{"compound": "quartz (silica)", "space_group": "P3221, no. 154", "system": "complex formed by a substitutional S impurity at the O site and H at an interstitial site, overall spin moment 1 μB when the defect charge is 0, 0 μB when it is -1, metastable arrangement when it is -1", "method": "DD-r2SCAN + one-dimensional multiphonon theory with HSE06 coupling", "remark": "one charge is never the lowest (negative U); one vibration describes it poorly; such values missed their lab check badly, and real capture can be far faster", "direct multiphonon electron capture cross-section at 300 K, charge state 0 [cm²]": 1.9e-16}
{"compound": "otherwise clean Si(001)-(2×1)", "system": "reaction CH3* + H* → CH4(g) (recombinative desorption) at facing atoms of two dimer rows (Si-CH3 and Ge-H), in-plane supercell area of 2.36 nm²", "method": "r2SCAN+rVV10", "remark": "this method missed its lab check on barriers; a bare dimer is flat rather than buckled in some state; a spin crossing wasn't calculated", "Ea [eV]": 2.58}